Formula; Space group; Case; Functional; Remark; Result
PtSeTe; P3m1; (11-20) surface, 5.9 Å film; r²SCAN+SOC; -; density of states within about 0.2 eV of the Fermi energy 0.379 states/eV per atom
La6PSb5; C2/m; (010) surface, 20.3 Å film; LDA; -; density of states within about 0.2 eV of the Fermi energy 0.289 states/eV per atom
TaCrAlC(10-10) surface; P63mc; 12.9 Å thin film; r²SCAN; -; "density of states within about 0.2 eV of the Fermi energy 0.478 states/eV per atom; spin polarization ratio near the Fermi energy 22.13 %"
TiPd2(001) surface; I4/mmm; 12.9 Å thin film; BEEF-vdW; -; density of states within about 0.2 eV of the Fermi energy 0.909 states/eV per atom
Sc2ZrNiAu2Al3(010) surface; Amm2; 12.5 Å thin film; r²SCAN+rVV10; -; density of states within about 0.2 eV of the Fermi energy 0.664 states/eV per atom
NbRh; Pmma; (001) surface, 14.4 Å film; HISS; -; density of states within about 0.2 eV of the Fermi energy 0.724 states/eV per atom
Ag2Cu3; P4/mmm; -; LDA; -; density of states within about 0.2 eV of the Fermi energy 0.300 states/eV per atom
Ta2Al(101) surface; I4/mcm; 13.9 Å thin film; r²SCAN+SOC; -; density of states within about 0.2 eV of the Fermi energy 0.764 states/eV per atom
Pd6ZnIn5(010) surface; C2/m; 20.5 Å thin film; PBEsol; -; density of states within about 0.2 eV of the Fermi energy 0.372 states/eV per atom
Mo3Ru5(11-20) surface; P-6m2; 4.1 Å thin film; r²SCAN; -; density of states within about 0.2 eV of the Fermi energy 1.083 states/eV per atom
Ru2CuAl3; Pmma; (100) surface, 10.4 Å film; MS1; -; density of states within about 0.2 eV of the Fermi energy 0.594 states/eV per atom
Sc3PtGa5; P-62m; (10-10) surface, 22.9 Å film; r²SCAN+SOC; -; density of states within about 0.2 eV of the Fermi energy 0.338 states/eV per atom
MgGa3(111) surface; Pm-3m; 11.9 Å thin film; r²SCAN+SOC; -; density of states within about 0.2 eV of the Fermi energy 0.321 states/eV per atom
Ti4InGeC2(11-20) surface; P-6m2; 7.7 Å thin film; r²SCAN; -; density of states within about 0.2 eV of the Fermi energy 0.554 states/eV per atom
Sc2Au2Zn3; -; film with its surfaces parallel to the (100) planes, ≈9-Å-thick layer with the outermost Au substituted by Pt, indices in the ordered crystal's lattice basis; optPBE-vdW; -; density of states within about 0.2 eV of the Fermi energy 0.614 states/eV per atom
SrPd2Ga; P63/mmc; (10-10) surface, 7.5 Å film; HSE06; doubtful; density of states within about 0.2 eV of the Fermi energy 0.231 states/eV per atom
V3SiC; Pnma; (001) surface, 16.7 Å film; vdW-DF3-opt2; -; density of states within about 0.2 eV of the Fermi energy 0.764 states/eV per atom
Ir6NiGa5; -; (001) film, about 13 Å thick ({110} on the underlying cubic axes), with Cd for the outermost Ga; LDA; -; "density of states within about 0.2 eV of the Fermi energy 0.752 states/eV per atom; largest on-site spin moment 0.001 Bohr magnetons"
Sc2Zr3Ni2; C2/m; (110) surface, 9.3 Å film; PBEsol; -; density of states within about 0.2 eV of the Fermi energy 1.223 states/eV per atom
IrPt(100) surface; P4/nmm; 8.2 Å thin film; vdW-DF; -; density of states within about 0.2 eV of the Fermi energy 1.558 states/eV per atom
Zr3Zn4In2(110) surface; C2/m; 7.9 Å thin film; HSE06; -; density of states within about 0.2 eV of the Fermi energy 0.574 states/eV per atom
Zr3NO; R-3; -; WC; -; density of states within about 0.2 eV of the Fermi energy 0.497 states/eV per atom
PdNiSn4(010) surface; P21/c; 13.9 Å thin film; PBEsol; doubtful; density of states within about 0.2 eV of the Fermi energy 0.358 states/eV per atom
Mg4Pt2GaSi(11-20) surface; P-6m2; 10.8 Å thin film; r²SCAN+SOC; -; density of states within about 0.2 eV of the Fermi energy 0.264 states/eV per atom